Calculated properties

rev-vdW-DF2 gives the RuO4/Ru(0001) adsorption system (remark: some starts fell apart, so it may be short-lived) a shortest Ru_ads–Ru_surf distance of 2.46 angstrom, a shortest adsorbate-to-substrate O–Ru bond distance of 1.95 angstrom and a longest Ru–O bond in the adsorbed species of 2.38 angstrom.